## In3Al3S2Te4 in Cm
r2SCAN+D3(BJ) results
E_form: -0.53 eV atom⁻¹

## AlVSe4 in P2/m, #10
r2SCAN+D3(BJ) results
DOS near E_F (about ±0.2 eV): 0.434 states/eV per atom
spin polarization near E_F: 41.05 %
largest on-site spin moment: 0.937 Bohr magnetons